DFT results

crystal, system, theory, remark, Bader charge on the reacting O atom in the transition state [e], Bader charge on the reacting H atom in the transition state [e], Bader charge on the reacting Mo atom in the transition state [e], Bader charge on the reacting C atom in the transition state [e]
non-crystalline SiO2 with 4.1 surface OH groups per square nanometer, "reaction O-H* + Mo(PhEt)2 → O-Mo(PhEt)(PhEt·H)* (Mo(PhEt)2 = bis(ethylbenzene)molybdenum) at a full inhibitor layer of bis(dimethylamino)dimethylsilane (bound by SiMe2(NMe2)2 + H* → SiC4H12N* + C2H7N; 2.1 per nm²), slab cell with a surface area of 1.45 nm²", r²SCAN+rVV10, one patch of a glass that a learned potential made; the slab has a lower form, -1.45, 0.46, 1.24, -0.15